DFT results

| Crystal | Space group | Case | Theory | Remark | Result |
|---|---|---|---|---|---|
| Fe2Ni3 | R-3m | substitutional manganese on the nickel site (next to 12 Ni), x_Mn = 16.7% | r2SCAN meta-GGA | - | density of states within about 0.4 eV of the Fermi energy 0.867 states/eV per atom; spin polarisation near the Fermi level -64.83 %; total magnetic moment per cell 18.08 μ_B; largest single-site spin moment (m_max) 3.426 μ_B |
| SnSiC2 | Imm2 | - | DFT (PBEsol) | - | density of states within about 0.4 eV of the Fermi energy 0.327 states/eV per atom |
| Sm-type Li | - | neutral lithium vacancy (site 1 of 2), supercell of 48 atoms | DFT (PBE) | - | density of states within about 0.4 eV of the Fermi energy 0.456 states/eV per atom |
| TaMoSSe3 | P3m1 | (0001) biaxial strain, ε∥ = +1% | rev-vdW-DF2 | doubtful | density of states within about 0.4 eV of the Fermi energy 0.389 states/eV per atom |